{"compound": "2H-WS2", "space_group": "P6_3/mmc", "system": "defect pair of Mo replacing W and interstitial H, 2H polytype, at the measured lattice, charge 0, Cs symmetry, local vibrational mode: the highest of 4, mainly a stretch of S-H", "method": "DFT-r2SCAN", "proportion of the vibrational mode's kinetic energy localised on the hydrogen of the defect": 0.98, "fraction of the mode's kinetic energy on one S atom 1.40 Å from the defect H atom": 0.02, "tilt of the defect H atom's oscillation direction away from the c-axis [deg]": 46}
{"compound": "4H-SiC(0001), with one OH on each top Si atom", "system": "reaction O-H* + InMe3 → O-InMe2* + CH4 (first ligand exchange), 0.98 nm² cell", "method": "r2SCAN+rVV10", "remark": "not checked against measurements; on the hexagonally stacked one of this polytype's two terraces", "initial-state adsorption energy ΔE_ads (negative if energetically favourable) [eV]": -0.70, "ΔE from infinitely separated reactants to infinitely separated products [eV]": -1.72, "energy of reaction with all products still adsorbed, relative to the isolated reactants [eV]": -1.92, "desorption energy E_des of the gaseous product [eV]": 0.21}
{"compound": "H at an interstitial site in amorphous In-Mg oxide (In:Mg = 5:1 at. ratio)", "system": "145-atom model no. 5", "method": "HSE06 + transition-state theory with r2SCAN prefactors", "remark": "a learned potential made the glass; the activation energy is too high, to judge by measurements on In-Ga-Zn oxides", "activation energy for defect diffusion (charge +1, 100–400 °C) [eV]": 0.90, "Arrhenius pre-exponential of the diffusivity as log10(D_0 in cm²/s), q = +1, T = 100–400 °C": -2.6}
{"compound": "AlN(0001), with OH on three in four of the top Al atoms and H2O on the rest, after adsorbing 2.0 HF per nm²", "system": "removal of one surface atom as NH3(g), 1.00 nm² cell", "method": "RPBE//r2SCAN+rVV10", "remark": "not checked against measurements; a rebuilt layer, which a real surface needn't reach; an upper bound; the polar slab has an unscreened field; the starting surface has a lower form", "removal energy at the easiest site found, with any ligands taken from the surface [eV]": -0.09}
{"compound": "H at an interstitial site in amorphous In-Si oxide (In:Si = 5:1 at. ratio)", "system": "mean across sites", "method": "HSE06 (relaxed in HSE06)", "remark": "a learned potential made the glass; not checked against measurements; only 6 of 18 sites gave a value; in r2SCAN it would probably ionise first at some sites; a larger cell would probably lower r2SCAN's barrier at some sites", "lowest single-hop barrier from metal-bound H to hydroxyl, charge state -1 [eV]": 0.93}
{"compound": "zinc blende AlN with Ga on 16.7% of the cation sites and Y on 16.7% of the cation sites", "system": "stress-free, one quasi-random Al32Ga8Y8N48 cell", "method": "DFT (LDA)", "remark": "not checked against measurements", "lattice constant a [angstrom]": 4.496}
{"compound": "amorphous HfF4", "system": "reaction Hf(OCH3)3* + F* + Si(CH3)3(OCH3)(g) → Hf(OCH3)4* + SiF(CH3)3(g) at a top Hf atom (originally bonded to 6 F), 1.39 nm² cell", "method": "rev-vdW-DF2//r2SCAN+rVV10", "remark": "not checked against measurements; a state may be metastable; one site of one small amorphous model", "ΔE of ligand uptake [eV]": 0.00}
{"compound": "HfB2", "space_group": "P6/mmm", "system": "dissolved Os, rich limits set by the pure elements or spontaneous vacancies, ignoring other compounds", "method": "DFT-r2SCAN", "remark": "not checked against measurements; may not be converged with the cell's size; this route is in doubt", "equilibrium E_a for interstitial diffusion from the ground-state site, Hf-rich [eV]": 8.58, "equilibrium E_a for interstitial diffusion from the ground-state site, B-rich [eV]": 11.60}
{"compound": "CH3O adsorbed on Co/Si-terminated CoSi2(110)", "system": "A = 1.21 nm²", "method": "rev-vdW-DF2", "work function for an areal density of 0.8 adsorbates per nm² [eV]": 4.55, "mean atoms-in-molecules (Bader) net charge per adsorbate at 0.8 per square nanometre [e]": -0.88, "work function for an areal density of 3.3 adsorbates per nm² [eV]": 3.35, "mean atoms-in-molecules (Bader) net charge per adsorbate at 3.3 per square nanometre [e]": -0.89, "work function for an areal density of 4.9 adsorbates per nm² [eV]": 2.94, "mean atoms-in-molecules (Bader) net charge per adsorbate at 4.9 per square nanometre [e]": -0.87}
{"compound": "gas–solid reaction NiCl2(g) + HCOOH(g) -> Ni(s) + CO2(g) + 2 HCl(g)", "method": "optB88-vdW//rev-vdW-DF2", "remark": "this method missed its lab check, putting depositions too far uphill", "ΔE_el for the reaction [eV]": -1.30, "reaction free energy at 200 °C with each gas at 1 bar [eV]": -1.88, "reaction free energy at 300 °C with each gas at 1 bar [eV]": -1.96, "reaction free energy at 400 °C with each gas at 1 bar [eV]": -2.05}
{"compound": "monoclinic Al7BN8", "space_group": "Cm", "system": "interstitial Mo, chemically ordered alloy, elemental reservoirs (Δμ_i = 0 for all species)", "method": "DFT-HSE06", "remark": "a lower state may be missing; a hybrid suits this metal reservoir poorly; not checked against measurements", "energy of defect formation with the Fermi level at the gap centre [eV]": 4.28, "preferred defect charge q with the electron chemical potential at mid-gap [e]": 0.00, "ΔE_f(q = +4) with the Fermi energy at the VBM [eV]": -2.05, "ΔE_f(q = +3) with the Fermi energy at the VBM [eV]": -0.91, "ΔE_f(q = +2) with the Fermi energy at the VBM [eV]": 0.40, "ΔE_f(q = +1) with the Fermi energy at the VBM [eV]": 2.00}
{"compound": "zincite (ZnO)", "system": "defect pair of Cu replacing Zn and an O vacancy, net magnetization 0 μB (q = +1), 1 μB (q = 0)", "method": "DFT-r2SCAN", "remark": "one charge is never the lowest (negative U); one vibration describes it poorly; from an extrapolated curve; such values missed their lab check", "S (q = 0, from the q = +1 geometry)": 70}
{"compound": "(0001)-oriented hexagonal La2O3 with a hydroxylated surface carrying 10.0 OH sites per nm²", "system": "B atom (in B2H6; bonded to 3 H, and to O of the surface) of reacted B2H6 (rearranged), surface coverage 0.83 nm⁻²", "method": "r2SCAN on r2SCAN+rVV10 geometries", "remark": "one of several forms of this termination; the surface is metastable, as it has a lower form; other products may be lower", "ground-state q_Bader(B) [e]": 1.97}
{"compound": "zinc-blende AlAs", "system": "defect pair of Si replacing Al and an Al vacancy, lowest formation energy configuration for each q", "method": "DFT-HSE06", "remark": "the spin is unsure; not checked against measurements", "P_min (q = 0), lowest principal value of the elastic dipole tensor P_ij (P > 0 for expansion) [eV]": -8.1, "median of the three elastic dipole tensor eigenvalues for the defect with charge 0 (positive when the crystal tends to expand) [eV]": -7.7, "maximum eigenvalue of the elastic dipole tensor P_ij for q = 0 (positive = expansive) [eV]": -2.2}
{"compound": "gas-phase insertion MoCp2Cl2 + SiCl2 → Mo(SiCl3)Cp2Cl", "method": "ωB97X-D3(BJ)", "entropy change of the reaction at 298 K and 1 bar [J/(mol K)]": -198.4, "zero-point vibrational energy contribution to the heat of reaction [kJ mol⁻¹]": 7.6}
{"compound": "CH3 adsorbed on Ru(10-15) precovered with 1.2 chd per nm²", "system": "1.69 nm² cell, chd: 1,3-cyclohexadiene", "method": "rev-vdW-DF2", "minimum bond length from adsorbed-species carbon to surface ruthenium [angstrom]": 2.15, "minimum bond length from adsorbed-species hydrogen to surface ruthenium [angstrom]": 1.99, "longest C-H bond length in the adsorbate [angstrom]": 1.15}
{"compound": "indium gallium oxide (amorphous, 1 In per 2 Ga)", "system": "O atom (bonded to 3 In; 3.01 Å from the defect) at an O vacancy holding one H (charge +1; as H on metal; the missing O was bonded to 3 Ga; nearest metals Ga at 1.6 Å, Ga at 2.8 Å, Ga at 2.9 Å, In at 3.1 Å and Ga at 3.5 Å)", "method": "DFT-r2SCAN", "remark": "not checked against measurements; a learned potential made the glass; without the cell's charged background, about 0.2 eV higher per unit of positive charge; with the core hole its sign may differ", "O 1s BE shift (initial state only) vs. mean O BE of the defect-free film [eV]": -0.28, "initial-state O 1s core-level shift (CLS) from the same atom's binding energy in the pristine structure [eV]": -0.17}
{"compound": "(0001)-oriented wurtzite Al0.67Sc0.33N between shorted (111)-oriented platinum electrodes", "system": "8 cation planes thick, ordered alloy with zigzag chains of the rarer cation, fcc Pt strained to fit the film, abrupt single-domain model, with W in place of the metal of the electrode's first plane at its top interface, polarized away from the top interface, planes counted from the interface that the polarization points away from", "method": "r2SCAN+rVV10", "remark": "not checked against measurements", "DOS at the Fermi level in cation layer 7 [per eV per cation]": 0.0086, "DOS at the Fermi level in cation layer 8 [per eV per cation]": 0.021}
{"compound": "amorphous Ga2O3", "system": "one Ar atom, at one cell's bottleneck, in a ring of 5 Ga and 5 O atoms, centred 1.69 Å from the nearest atom of the undisturbed glass, closest contact Ar to O 2.38 Å", "method": "r2SCAN+rVV10", "remark": "a learned potential made the glass; bonds of the glass change", "jump length across the barrier [angstrom]": 3.5, "maximum displacement of any glass atom between the initial and final states of the hop [angstrom]": 0.9, "single-hop migration barrier from the shallower site (coarser settings) [eV]": 0.52, "E_m of that single hop from its lower-energy site (coarser settings) [eV]": 2.54}
{"compound": "Ge(001) 2×1 surface without co-adsorbates", "system": "reaction SbH* → Sb* + H* (decomposition of an adsorbed fragment; the group's H moves to a surface Ge atom that is three or more bonds from its site) bridging neighbouring atoms of two dimers in one row (Ge and Ge), surface supercell of 2.56 nm²", "method": "transition-state theory on RPBE//r2SCAN+rVV10", "remark": "r2SCAN+rVV10 missed its lab check on barriers", "log k (base 10, s⁻¹), 300 °C": 4.0, "log k (base 10, s⁻¹), 400 °C": 5.5, "log k (base 10, s⁻¹), 500 °C": 6.5}
{"compound": "the reaction SiH3N(CH3)2* → SiH2N(CH3)2* + H* on Si-terminated C54-TiSi2(111) precovered with 3.7 N(CH3)2 per nm²", "system": "1.36 nm² cell", "method": "harmonic transition-state theory on RPBE//rev-vdW-DF2", "remark": "the layer rearranges into a higher form than its reference, and a lower one may exist; any barrier to entering the layer is left out; may be too fast, as any rise to the separated fragments isn't counted", "decadic logarithm of the reactive sticking coefficient at 300 °C in the absence of blocking by the layer": -19.9}
{"compound": "m-ZrO2", "system": "defect pair of Si replacing Zr and Y replacing Zr, charge 0, spin 1/2, about C1 symmetry, nucleus: Zr with 7 O at 2.05 to 2.31 Å, 2.12 Å from the atom with the most spin", "method": "DD-PBE0 on HSE06 geometries", "remark": "a lower, rearranged state exists; the isotropic part lacks core polarization", "⁹¹Zr dipolar hyperfine term T (A∥ = a_iso + 2T) [MHz]": -1.12}
{"compound": "alpha-quartz GeO2", "space_group": "P3_121", "system": "Mg replacing Ge, total spin moment of 4 μB in the +2 charge state and 3 μB in the +1 charge state, with a metastable structure in the +1 charge state", "method": "DFT-r2SCAN", "remark": "it has rearranged away from the named sites; the same atoms are lower as another defect; the spin is unsure; one charge would lose its carrier to a band; this method missed its lab check", "double donor level (+2/+1) above E_v [eV]": -0.31, "double donor level (+2/+1) below E_c [eV]": 4.53}
{"compound": "cubic Mo3Si", "space_group": "Pm-3n", "system": "C bound to the Si vacancy, C coordinated by 6 Mo, vacancy formation energy included, C from CH4 releasing H2, removed Si referenced to elemental Si", "method": "r2SCAN+rVV10 on rescaled r2SCAN geometries", "remark": "not checked against measurements", "solution energy E_sol excluding zero-point energy [eV]": 5.98, "energy of solution corrected for zero-point vibrations using r2SCAN frequencies [eV]": 5.36}
{"compound": "polar orthorhombic HfO2 (space group Pca2_1) with 3.12% of the cations replaced by La and 3.12% by V", "system": "zero stress, single Hf30LaVO64 SQS, lowest-energy unconstrained switching path found, 32 f.u. reversed", "method": "r2SCAN+rVV10", "remark": "not checked against measurements", "energy barrier for polarization reversal [meV per formula unit]": 41.4}
{"compound": "hydroxylated anatase TiO2 (001) facet with 4.7 singly coordinated OH groups per nm²", "system": "O atom (in C6H18N3O3Ti; bonded to H and O; donating an H bond to O) of the adsorbed product of the step O-Ti(NMe2)3* + O3 → O-Ti(NMe2)2(NMeCH2-OOOH)* (earlier: Ti(NMe2)4 binds at O-H and loses NMe2 as HNMe2), surface coverage 0.78 nm⁻²", "method": "HSE06 ΔSCF on r2SCAN+rVV10 geometries", "remark": "its lab check passed, but had no case like this; the real surface's full reconstruction is left out; the product may have lower forms; less sure, as electrons probably drifted into a level that the hole pulls down", "O 1s core-level binding energy (CLBE, from the surface's pre-adsorption vacuum level, aligned to one measured peak) [eV]": 539.23, "O 1s relative binding energy (substrate line set to zero) [eV]": 3.48}
{"compound": "cleavage of SiHCl3* into SiCl3* and H* on CoSi(100) with Co/Si termination and 1.9 preadsorbed Cp per nm²", "system": "A = 1.56 nm²", "method": "rev-vdW-DF2", "remark": "this method missed its lab check on clean surfaces' barriers; it binds differently on the clean surface; the clean surface's cell may differ in width; the clean surface's value is doubtful", "change in apparent activation energy relative to the clean surface, both measured from the gas phase [eV]": 0.96}
{"compound": "wurtzite-structure GaN containing 12.5 at.% beryllium and 12.5 at.% silicon relative to total cations", "system": "fully relaxed, one Ga36Be6Si6N48 SQS, uniform switching through the layered hexagonal (P6_3/mmc) structure", "method": "HSE06 on r2SCAN+rVV10 geometries", "calculated electronic band gap (at the transition state) [eV]": 2.74}
{"compound": "SiOC(CH3)(CHC(CH3)(O)) adsorbed on Sc/Si-terminated ScSi(010) (axes c < a < b)", "method": "rev-vdW-DF2", "q_Bader(ads) [e]": -1.88, "ΔΦ upon adsorption (1 adsorbate per 1.16 nm²) [eV]": 0.55, "highest adsorbate normal-mode frequency (harmonic approximation) [1/cm]": 3042}
{"compound": "bare Co(0001)", "system": "ordered monolayer of the sulfonic acid C6H6O3S (R-SO3H → RSO3* + ½ H2, R = phenyl), 4.76 molecules per nm², 2 per cell", "method": "r2SCAN+rVV10 on rev-vdW-DF2 geometries", "remark": "not checked against measurements", "grafting energy per molecule from the vapour onto the ungrafted surface (favourable when negative) [eV]": -1.85, "work function of the bare surface [eV]": 5.14}
{"compound": "reaction Ni(tmeda)Cl2* → Ni(tmeda)Cl* + Cl* on Ni/Si-terminated NiSi(111) precovered with 2.6 Si per nm²", "system": "1.54 nm² cell, tmeda: tetramethylethylenediamine", "method": "RPBE//rev-vdW-DF2", "remark": "an adsorbed state may be short-lived; the surface itself rearranges; may be bound too weakly, as this method favours another spin; further bonds break past the saddle", "reaction barrier measured from the adsorbed reactant [eV]": 0.36}
{"compound": "the reaction Ni(CH2CHCH2)2* → Ni(CH2CHCH2)(CH2CHCH)* + H* on Ni-terminated δ-Ni2Si(100) (axes b < a < c) precovered with 2.9 N(CH3)2 per nm²", "system": "1.05 nm² cell", "method": "rev-vdW-DF2", "remark": "this method missed its lab check on clean surfaces' barriers; the layer rearranges into a higher form than its reference, and a lower one may exist", "E_TS relative to the gas-phase reactant [eV]": -0.71}